Calculated properties

1. cubic ZnS(110) on top of Si(110): DFT-HSE06 (remark: this method missed its lab check) conduction band offset Ec(ZnS) − Ec(Si) 0.62 eV
2. Xe(110)/SiSe2(010) interface: r2SCAN+rVV10 separation work 0.10 J/m^2, minimum interfacial distance 3.88 Å, interface dipole barrier -0.10 eV
3. BeO(10-10) on top of Ge2ON2(010): r2SCAN+rVV10 with HSE06 band edges valence band offset Ev(BeO) − Ev(Ge2ON2) -1.45 eV, conduction band offset Ec(BeO) − Ec(Ge2ON2) 3.69 eV
4. tetragonal YSi2(001) deposited on WSe2(0001): r2SCAN+rVV10 with HSE06 band edges (remark: this method failed a lab check: a barrier's change between two metals on one substrate) electron Schottky barrier 0.66 eV, hole Schottky barrier 0.76 eV
5. amorphous Hf0.9Al0.1O1.95 on top of 4H-SiC: r2SCAN with hybrid band edges (remark: a learned potential made the glass; this method failed a lab check: barrier for electrons) conduction band offset (CBO, Hf0.9Al0.1O1.95 relative to 4H-SiC) 0.652 eV
6. Zr(0001)/MgAl2Se4(0001) interface: r2SCAN+rVV10 (remark: this method failed a lab check: work of separation) separation work 0.70 J/m^2
7. ZrNi3(10-10)/VTc(110) interface: r2SCAN+rVV10 separation work 4.89 J/m^2, minimum interfacial distance 2.24 Å, contact potential difference Φ(ZrNi3) − Φ(VTc) 0.17 eV
8. P63/mmc PtSb(10-10) on F-43m ZnS(100): r2SCAN+rVV10 with HSE06 band edges (remark: this method failed a lab check: a barrier's change between two metals on one substrate) electron Schottky barrier 1.87 eV, hole Schottky barrier 1.53 eV
9. SnSe2 (P-3m1): dielectric-dependent hybrid r2SCAN computed fundamental gap including SOC 1.38 eV [experiment: band gap = 1.0 eV (n-type)]
10. crystalline Ir3Ta on an amorphous HfO2 substrate, interfacial oxygen 7 nm⁻²: r2SCAN with HSE06 band edges (remark: a learned potential made the glass; doubtful) hole Schottky barrier 2.723 eV
11. largely disordered BaMo on an amorphous ZrO2 substrate, interfacial oxygen 2 nm⁻²: r2SCAN with HSE06 band edges (remark: a learned potential made the glass; doubtful) hole Schottky barrier 4.482 eV
12. YB12(110)/ZnPdF6(01-12) interface: r2SCAN+rVV10 minimum interfacial distance 1.35 Å, interface dipole barrier -4.61 eV
13. CoAl(110) on NaTaO3(001) (orthorhombic perovskite structure): r2SCAN+rVV10 (remark: this method failed its lab check) ideal work of separation (W_sep) 1.13 J/m^2, work of adhesion (lesser of the work of separation and twice the metal surface energy) 1.13 J/m^2, angle of contact 125 degrees
14. Ir(111)/GaN(11−20) (wurtzite type) interface: r2SCAN+rVV10 interface distance d_int 2.14 Å
15. HoAs(100)/CuMnAs(001) interface: r2SCAN+rVV10 separation work 2.14 J/m^2, minimum interfacial distance 2.47 Å, contact potential difference Φ(HoAs) − Φ(CuMnAs) -0.58 eV
16. RuTi on an amorphous HfSiO4 substrate: DFT-r2SCAN (remark: a learned potential made the glass; this method failed a lab check: effective work function on HfO₂) effective work function 4.125 eV